{"compound": "Rb4HfSe4", "space_group": "#121", "system": "+0.75% biaxial strain in the (001) plane", "method": "hybrid DFT (HSE06)", "calculated smallest direct gap [eV]": 3.075, "strain energy per atom [meV atom⁻¹]": 0.377, "mean in-plane stress σ_∥ (positive = tensile) [GPa]": 0.172}